First-principles data

According to r2SCAN+D3(BJ)+SOC, a (100)-oriented RbAuSe surface in Cmcm, No. 63 (thickness t = 13.5 Å) has a CBM depth below vacuum of 2.33 eV.
At the r2SCAN+D3(BJ)-ATM level, the (311) surface of Li2O in Fm-3m (9.7 Å film) shows a CBM depth below vacuum of 1.25 eV.
At the PBEsol+D3 level, an atomically thin sheet of CdAt2 in R-3m, No. 166 (thickness 1 layer) shows a CBM depth below vacuum of 3.78 eV.
At the WC level, the (111) surface of Li2PtH6 in Fm-3m (15.3 Å film) shows a CBM depth below vacuum of 3.14 eV.